First-principles data

According to r2SCAN, Ag5 In1 Mg6 in No. 71 has a formation energy of -0.2 eV/atom.
According to r2SCAN, Hg1 Mg1 O4 Pt1 in No. 74 has a formation energy of -1.3 eV/atom.
At the r2SCAN level, Cu1 Ru1 Sc1 Zr1 in No. 216 shows a formation energy of -0.4 eV/atom.
At the r2SCAN level, As1 Ba2 N1 Ni1 in No. 123 shows a formation energy of -0.8 eV/atom.
According to r2SCAN, B4 Nb3 Ta3 in No. 38 has a formation energy of -0.7 eV/atom.
According to r2SCAN, La5SnGe2 in I4/mcm has a formation energy of -0.8 eV/atom.
According to r2SCAN, Al1 Ca12 Sr3 in No. 123 has a formation energy of 0.0 eV/atom.
According to r²SCAN+U, Mn3 O16 Sb2 Ti3 in No. 1 has a formation energy of -2.3 eV/atom.